DFT results

- first activated complex in the rupture of the Ge-Si bond of the SiGe model cluster Ge(SiH3)(OH)2-SiH3 by H2O in aqueous medium, 6 further explicit waters, in pure water, direct path with no adduct; at this point: Ge-O forms, Ge-Si breaks and H transfer: ωB97M-V/SMD//B3LYP-D4 Ge-Si Wiberg bond order (bond to the leaving group) 0.16, intrinsic atomic orbital charge on the central Ge 1.26 e, intrinsic atomic orbital charge on the leaving Si -0.28 e, Ge-O Wiberg bond order (forming bond) 0.65